DFT results

LT-Mg$_2$NiH$_4$, temperature: 300 K | r2SCAN | median mean free path of heat-carrying phonons: 17 nm | thermal-conductivity-weighted median phonon group velocity: 3.2 km/s | κ-weighted median phonon relaxation time: 5.0 ps
tetragonal LiGa(SeO$_3$)$_2$ (space group I$\bar{4}$2d, tetragonal), temperature: 300 K | r2SCAN | median mean free path of heat-carrying phonons: 32 nm | thermal-conductivity-weighted median phonon group velocity: 2.4 km/s | κ-weighted median phonon relaxation time: 11 ps
AsSeS (space group C2/m) | r2SCAN with spin–orbit coupling (remark: The undoped crystal's own electrons and holes change the coefficient by 10 μV/K or more up to 10¹⁹ per cm³ at 600 K and up to 10²⁰ at 900 K, and the second set's often at heavier doping and lower temperature too. Those values, of which some even have their sign reversed, hang on the gap, and on giving electrons and holes the same relaxation time. r2SCAN usually makes a gap too narrow. HSE06 gives these bands a gap of 0.69 eV) | 300 K undoped thermopower along the axis of third-highest σ: 554 uV/K | 600 K undoped thermopower along the axis of third-highest σ: 225 uV/K | 900 K undoped thermopower along the axis of third-highest σ: 194 uV/K
D022 NbAl$_3$ | r2SCAN | one-dimensional r.m.s. amplitude of vibration of niobium atoms at 298 K: 0.051 Å | one-dimensional r.m.s. amplitude of vibration of aluminum atoms at 298 K: 0.072 Å
wurtzite CdO (space group P6$_3$mc, hexagonal), temperature: 300 K | r2SCAN | frequency at 50% cumulative lattice thermal conductivity: 59 cm⁻¹ | frequency at 90% cumulative lattice thermal conductivity: 128 cm⁻¹
cubic Ca$_6$ZrO$_8$ (space group Fm$\bar{3}$m, cubic), temperature: 300 K | r2SCAN | median mean free path of heat-carrying phonons: 64 nm | thermal-conductivity-weighted median phonon group velocity: 4.3 km/s | κ-weighted median phonon relaxation time: 12 ps
InS (space group P63/mmc) | r2SCAN with spin–orbit coupling | intrinsic electrical conductivity in the a direction divided by the relaxation time at 900 K: 0.0013 ×10¹⁸ per Ω m s | intrinsic σ/τ along c at 900 K: 0.0026 ×10¹⁸ per Ω m s
orthorhombic RuGa$_2$ (space group Fddd, orthorhombic), temperature: 600 K | r2SCAN | a-axis lattice thermal conductivity of a single 100 nm grain: 2.6 W/(m K) | lattice thermal conductivity along the b axis within a single 100 nm grain: 2.2 W/(m K) | c-axis lattice thermal conductivity of a single 100 nm grain: 4.1 W/(m K)